## Cu2ZnIn2Se5 [Cm]
PBEsol results
bulk modulus: 63 GPa

## tetragonal TiZn2Si (titanium zinc silicide) [P4/mmm]
PET-OMat-S (machine-learned potential) results
volume: 14.4 Å³/atom

## NbTa2W3 [P4/mmm]
LDA (VWN) results
density of states within about 0.2 eV of the Fermi level: 0.717 states/eV per atom

## orthorhombic Mg3Hf2TiZr3Pd3 [Cmm2]
r2SCAN results
density of states within about 0.4 eV of the Fermi level: 0.574 states/eV per atom
highest zone-centre vibration of the computed cell: 265.5 cm⁻¹
energy of mixing from MgHfZrPd and MgTiZrPd in the P4mm structure: 7.069 meV/atom

## monoclinic Al5N2PSbAs [Cm]
PET-MAD-S 1.6 (machine-learned potential) results
shear modulus (Hill average): 45.52 GPa
Young's modulus (Hill average): 116.1 GPa
Poisson's ratio (Hill average): 0.275
longitudinal speed of sound in a polycrystal: 6.161 km/s
transverse speed of sound in a polycrystal: 3.431 km/s
elastic Debye temperature: 444.4 K

## tetragonal intermetallic Ti2AgZn [I4/mmm]
r2SCAN results
formation energy: -0.03 eV/atom

## rhombohedral YGaCO [R-3m], in the YAlCO lattice
MACE-MPA-0 (machine-learned potential) results
lowest optical phonon at the zone centre (negative if imaginary): 75.12 cm⁻¹

## orthorhombic intermetallic TaRuRhNi [Pmmm]
r2SCAN results
electron-phonon coupling constant λ: 0.317
electrons' mean free path at 300 K: 7.499 nm